First-principles data

DD-PBE0 + transition-state theory with r²SCAN prefactors run on interstitial hydrogen in amorphous indium tungsten oxide (In:W = 5:1), 165-atom sample no. 4 (remark: a learned potential made the glass; the activation energy is too high, to judge by measurements on In-Ga-Zn oxides) finished: log10 of the defect diffusivity in cm²/s, charge +1, 100 °C = -19.2, log10 of the defect diffusivity in cm²/s, charge +1, 200 °C = -15.5, log10 of the defect diffusivity in cm²/s, charge +1, 300 °C = -13.0, log10 of the defect diffusivity in cm²/s, charge +1, 400 °C = -11.3
transition-state theory on r²SCAN+rVV10 with PBEsol's prefactor run on a single Pd adatom at a B step (with a triangular microfacet) of Pt(111) (remark: this method missed its lab check on barriers; the slab's magnetism may be an artefact) finished: terrace hopping rate per path at 25 °C = 5.2e+08 s⁻¹, terrace hopping rate per path at 100 °C = 2.8e+09 s⁻¹, terrace hopping rate per path at 250 °C = 1.8e+10 s⁻¹, terrace hopping rate per path at 400 °C = 5.3e+10 s⁻¹
optB88-vdW on rev-vdW-DF2 geometries run on bare rutile SnO2(110), ordered monolayer of the phosphonic acid C12H24F3O3P (R-PO(OH)2 → RPO3H* + H*, R = 12,12,12-trifluorododecyl, H* on a surface anion), 2.33 molecules per nm², 1 per cell (remark: this kind of calculation missed its lab check; sensitive to the slab's thickness; such changes were mostly too negative; protons moved, so the layer isn't quite the equation's product) finished: ΔΦ (vacuum level shift, no band bending) = -0.89 eV
HSE06-D3(BJ)//r²SCAN+rVV10 run on bulk CuCl in F-43m, etch reaction CuCl(s) + H(Me2amd)(g) → Cu(Me2amd)(g) + HCl(g) (Me2amd = N,N'-dimethylacetamidinate) (remark: only r2SCAN+rVV10 has a lab check's verdict) finished: overall reaction energy per removed atom = 3.58 eV
rev-vdW-DF2 run on Ge(111) with a full monolayer of atomic H in atop positions, ordered monolayer of the alkyne C12H5F17 (Ge-H* + R-C≡CH → Ge-CH=CHR*, R = 1H,1H,2H,2H-perfluorodecyl), 2.89 molecules per nm², 2 per cell finished: tail gauche bond count = 0 per cell, mean molecule–substrate bond count = 1 per molecule, mean bonding distance between carbon in the molecule and germanium in the surface = 1.96 Å
harmonic transition-state theory on rev-vdW-DF2 run on Si2H6* → 2 SiH3* on Br-precovered Mo(110) (3.6 Br/nm²), 1.12 nm² cell (remark: this method missed its lab check on clean surfaces' barriers; an adsorbate has partly split; it may split as it lands; the barrier may be far too high, as the path may not begin at the reactant's lowest pose; only an estimate, as no saddle converged) finished: log10 of the forward rate constant in s⁻¹ at 200 °C = 8.4, log10 of the forward rate constant in s⁻¹ at 300 °C = 9.2, log10 of the forward rate constant in s⁻¹ at 400 °C = 9.7
detailed balance with unit sticking on rev-vdW-DF2 run on Hacac on Ir(100), Hacac: acetylacetone (enol) (remark: this method missed its lab check on binding energies) finished: log10(k_d/s⁻¹) for desorption at 200 °C = -3.6, log10(k_d/s⁻¹) for desorption at 300 °C = 0.5, log10(k_d/s⁻¹) for desorption at 400 °C = 3.4
PBEsol on HSE06 geometries run on wurtzite AlN in P6_3mc, no. 186, Zr(Al)–Mg(Al) complex, charge -1, spin 1/2, about Cs symmetry, nucleus: Mg with 4 N at 2.00 to 2.07 Å, part of the defect, 2.94 Å from the atom with the most spin finished: e²qQ/h for ²⁵Mg = 7.43 MHz, integrated spin magnetization in the atom's Voronoi volume = 0.023 electrons
rev-vdW-DF2 run on reaction Co(Me-amd)2* + H* → Co(Me-amd)* + HMe-amd* on Co/Si-terminated CoSi2(110), HMe-amd: N,N'-dimethylacetamidine, Me-amd: N,N'-dimethylacetamidinate (remark: the saddle is only one stage's, and another may be higher; DFT didn't follow the whole path) finished: breaking Co-N bond distance at the TS = 1.92 Å, length of the forming N-H bond in the transition state = 1.41 Å, imaginary frequency of the transition state (magnitude, rigid slab) = 1063 cm-1, net charge on the adsorbate at the saddle point (Bader partitioning) = -1.34 e, change in forward activation energy on including zero-point energy = -0.04 eV
r²SCAN+rVV10 run on hydroxylated monoclinic ZrO2(001), with 7.5 bridging OH per nm², reaction O-H* + SiH3(NiPr2) → O-SiH3* + HNiPr2 (first ligand exchange), 1.07 nm² cell (remark: this method missed its lab check on barriers; other bonds change too; the saddle may be that of another motion) finished: activation energy from an intermediate = 0.31 eV, transition state energy E_TS referenced to the non-interacting reactants = -0.64 eV, E(TS) − E(adsorbed products) = 0.91 eV, overall activation energy (maximum energy increase from any state to any later state, including desorption) = 0.78 eV
rev-vdW-DF2 run on Al(CH3)2* + WBr5* → Al(CH3)2Br* + WBr4* on W(110) (remark: the saddle is mainly another motion than the bond's breaking; a reactant or product has no intact minimum; further bonds break past the saddle) finished: breaking W-Br bond distance at the TS = 2.68 Å, length of the forming Al-Br bond in the transition state = 3.33 Å, imaginary frequency of the transition state (magnitude, rigid slab) = 35 cm-1, net charge on the adsorbate at the saddle point (Bader partitioning) = -1.17 e, change in forward activation energy on including zero-point energy = -0.01 eV
DFT (r2SCAN) run on wurtzite GaN in P6_3mc, no. 186, Li(i)–B(Ga) complex, charge +1 (remark: such values missed their lab check) finished: initial-state N 1s core-level binding energy shift relative to the pristine crystal for an atom 1.5 Å from the defect center = 0.67 eV, mean initial-state N 1s binding energy shift of 2 atoms at 1.7 Å from the defect centre, relative to the pristine crystal = 0.76 eV, initial-state N 1s core-level binding energy shift relative to the pristine crystal for an atom 2.6 Å from the defect center = 0.64 eV, mean initial-state N 1s binding energy shift of 2 atoms at 2.8 Å from the defect centre, relative to the pristine crystal = 0.57 eV, initial-state N 1s core-level binding energy shift relative to the pristine crystal for an atom 3.1 Å from the defect center = 0.48 eV
ωB97M-V//ωB97X-D3(BJ) run on the reactant complex of the gas-phase protolysis SiH(CH3)(OH)2 + H2O → SiH(OH)3 + CH4, singlet (remark: not checked against measurements) finished: ΔH_298 with respect to the isolated reactants = -26.3 kJ/mol
r²SCAN on HSE06 geometries run on HfZrO4 in Pc, Mg on Hf's site next to W on Hf's site, polar orthorhombic phase, Hf and Zr in alternate (001) planes, charge -1, spin 1/2, about C1 symmetry, nucleus: Hf with 7 O at 2.03 to 2.26 Å, 3.81 Å from the atom with the most spin (remark: hardly checked against measurements for such a metal; the isotropic part lacks core polarization) finished: ¹⁷⁷Hf Fermi contact hyperfine interaction = 3.44 MHz, dipolar ¹⁷⁷Hf hyperfine coupling constant T (A∥ = a_iso + 2T) = 0.35 MHz
hybrid DFT (HSE06) run on interstitial O near SiO2 on Si-strained Si0.75Ge0.25(001), 1.9 Å into the amorphous SiO2 from interface 1, bonded to 1 Ge + 2 Si at charge +1, bonded to 2 Si at charge -2 (remark: one site in one model; its depth differs with its charge; this method missed its lab check) finished: isotropic 73Ge hyperfine parameter at the most spin-polarized atom in charge state +1 = -151.8 MHz
r²SCAN-D4/SMD//B3LYP-D4 run on aqueous oxidation of the Si-H bond of Si(OSiH3)2(SiH3)-H (a cluster model of silicon's native oxide) by peracetic acid with HF, 3 further explicit waters, etchant at 1 mol/L, its parts already together, multistep oxidation (remark: this method missed its lab check) finished: ΔG‡ at 25 °C (maximum rise in G from the reactants or any prior minimum) = 57.9 kJ/mol, log10 k (Eyring, per bond, k in s⁻¹, 25 °C, 1 M preassociated etchant) = 2.7
DD-PBE0 on HSE06 geometries run on HfO2 in Pca2_1, no. 29, V(O)–Y(Hf) complex, charge +2, spin 1/2, on the O site with 3 Hf at a mean 2.10 Å, about C1 symmetry, nucleus: Y with 7 O at 2.17 to 2.82 Å, part of the defect, 2.34 Å from the atom with the most spin (remark: the electron may be partly the host's own; the isotropic part lacks core polarization) finished: isotropic hyperfine constant a of yttrium-89 = 1.02 MHz, anisotropic ⁸⁹Y hyperfine parameter b (A∥ = a + 2b) = -0.65 MHz
rev-vdW-DF2 run on gaseous MnC12H17N3, the monomer of Mn2(C7H12N3)2(C5H5)2 (C7H12N3 has SMILES C1CN=C2[N-]CCCN2C1), from the crystal with space group P-1, 1 formula unit per primitive cell (remark: the crystal's bond lengths may be wrong, to judge by measurements) finished: dipole moment = 4.49 D, harmonic frequency of the softest vibrational mode = 7 cm-1
PBEsol (partly with r²SCAN force constants) + T-matrix and Boltzmann transport run on ZnInGaO4 in R3m, no. 160, point defect Sn(Ga), ordered model, charge +1, no free-carrier scattering, 1e20 defects/cm³, 300 K, relaxation-time approximation (remark: the same calculation in r2SCAN missed its lab check on dopants that give free carriers; the defect's scattering is probably a little low; the real, disordered material conducts heat much less well) finished: phonon mean free path at 50% cumulative thermal conductivity = 190 nm
r²SCAN on HSE06 geometries run on c-Si, Na(i)–Pt(Si) complex, charge 0, spin 1/2, about C1 symmetry, nucleus: Si with 4 Si at 2.33 to 2.36 Å, 3.96 Å from the atom with the most spin (remark: the ground state is unsure; the isotropic part lacks core polarization) finished: ²⁹Si a_iso = -22.5 MHz, anisotropic HF interaction constant b for ²⁹Si (defined by A∥ = a + 2b) = -3.53 MHz
G0W0@ωB97X-D3(BJ)//ωB97X-D3(BJ) run on gaseous TeMeBr, name: bromo(methyl)tellurium (remark: not checked against measurements) finished: BE of occupied level 8 (levels counted from the highest, degeneracies grouped) = 23.2 eV, BE of occupied level 9 (levels counted from the highest, degeneracies grouped) = 24.3 eV
optB86b-vdW on r²SCAN geometries run on ZrC in Fm-3m, no. 225, point defect Zn(C) (remark: not checked against measurements) finished: Zn impurity formation energy, referenced to bulk Zn and diamond = 3.08 eV
LAK on r²SCAN geometries run on amorphous In-Zn oxide (In:Zn = 2:1), O atom (bonded to 3 In and 1 Zn; 2.80 Å from the defect) at an O vacancy (charge 0; the missing O was bonded to 3 In; nearest metals In at 1.7 Å, In at 2.1 Å, In at 3.4 Å, In at 3.6 Å and In at 3.8 Å) (remark: such values missed their lab check; a learned potential made the glass; it may ionize in a larger cell; the sign means little, as η is near 1) finished: ¹⁷O NMR quadrupolar coupling parameter C_Q = -2.08 MHz
HSE06 on r²SCAN geometries run on a-GaZnO (Ga:Zn = 2:1), O atom (bonded to 2 Ga and 1 Zn; 3.46 Å from the defect) at an O vacancy with one H 3.4 Å away (charge +1; as H on metal; the missing O was bonded to 2 Ga and 1 Zn; the metals nearest to the vacant site are Ga at 1.7 Å, Ga at 2.0 Å, Zn at 2.1 Å, Ga at 3.3 Å and Zn at 3.4 Å) (remark: such values missed their lab check; a learned potential made the glass) finished: ¹⁷O NMR quadrupolar coupling parameter C_Q = 5.70 MHz
DFT (LDA) run on anatase TiO2 with 1 In for Ti and 1 interstitial H in 16 formula units, lowest arrangement found, stress-free, space group Pm, the ideal anatase cell's axes a ≤ b, single domain at 0 K and fixed strain (remark: the same calculation in r2SCAN+rVV10 missed its lab check; the cell is polar, so this may be a frozen ferroelectric's response) finished: mean static relative permittivity = 49.7, static k-value in the a direction = 70.9, static dielectric constant along b = 52.3, static dielectric constant along c = 25.8
CCSD(T)//ωB97X-D3(BJ) run on gas-phase ligand-exchange reaction WO2(C2H5)Cl + Zn(C2H5)2 → WO2(C2H5)2 + Zn(C2H5)Cl (remark: not checked against measurements) finished: molar reaction enthalpy Δ_rH at T = 298 K = -23.4 kJ/mol
r²SCAN+rVV10 on rescaled rev-vdW-DF2 geometries run on H substituting for one Zr atom at a depth of 4.3 Å in Si-terminated ZrSi2(021), axes c < a < b, H sits at the side of the vacancy, whose formation is included (remark: the same calculation in rev-vdW-DF2 missed its lab check on pure metals) finished: H-for-Zr substitution energy vs. ½ H2(g) and bulk Zr = 4.88 eV, E_segr from a like site at 4.6 Å depth to this site (negative if exothermic) = 0.13 eV
LAK on r²SCAN geometries run on amorphous InGaZnO_x (In/Ga/Zn molar ratio 2/1/2), O atom (bonded to 1 In and 3 Zn; 3.99 Å from the defect) at interstitial H (charge +1; as a hydroxyl; nearest metals Zn at 2.5 Å, In at 2.7 Å, Zn at 2.7 Å, In at 2.8 Å and In at 3.5 Å) (remark: such values missed their lab check; a learned potential made the glass; includes a lasting rearrangement of the glass) finished: ¹⁷O NMR quadrupolar coupling parameter C_Q = 2.67 MHz
r²SCAN+rVV10 with HSE06 band edges run on ordered Mg0.75Cd0.25Te in P-43m, no. 215, point defect I(Te), an ordered alloy (remark: spin-orbit coupling matters here, and is left out; the host's gap may be too narrow; this method missed its lab check) finished: (+/-) thermodynamic transition level above the valence band edge = 2.60 eV, (+/-) thermodynamic transition level below the conduction band edge = 0.15 eV
r²SCAN on HSE06 geometries run on beta-Ga2O3 in C2/m, no. 12, Fe(Ga)–Ca(Ga) complex, charge -1, spin 5/2, on the Ga site with 6 O at a mean 2.00 Å and the Ga site with 6 O at a mean 2.00 Å, about C1 symmetry, nucleus: O with 1 Ga at 1.80 Å, 1 Fe at 1.88 Å and 1 Ca at 2.21 Å, 1.88 Å from the atom with the most spin (remark: in a test radical the isotropic part was over 25% off the all-electron value) finished: ¹⁷O Fermi contact term = -18.2 MHz, axial component of the ¹⁷O hyperfine tensor, (A∥ − A_iso)/2 = -1.82 MHz
DD-r²SCAN run on 4H-SiC, C(i)–S(C) complex, on the hexagonal site of C, net spin 1 μB at charge +1 and 0 μB at charge 0, in a metastable form at charge +1 (remark: it has rearranged away from the named sites; one vibration describes it poorly; such values missed their lab check) finished: Huang–Rhys factor in charge state +1, starting from the geometry of charge state 0 = 19, 1D effective phonon energy ħΩ, charge +1, +1/0 CCD = 35 meV, Huang–Rhys factor in charge state 0, starting from the geometry of charge state +1 = 16, 1D effective phonon energy ħΩ, charge 0, +1/0 CCD = 57 meV, FWHM at 0 K of the luminescence from hole capture by a centre of charge 0 = 0.29 eV
r²SCAN+rVV10//rev-vdW-DF2 run on reaction 1/2 [RhCl(CO)2]2(g) + 1/2 chd(g) → Rh(s) + 1/2 C6H6(g) + 2 CO(g) + HCl(g), chd: 1,3-cyclohexadiene (remark: this method missed its lab check, putting depositions too far uphill) finished: free energy change of the reaction at 200 °C, 1 bar of each gas = -0.08 eV, free energy change of the reaction at 300 °C, 1 bar of each gas = -0.42 eV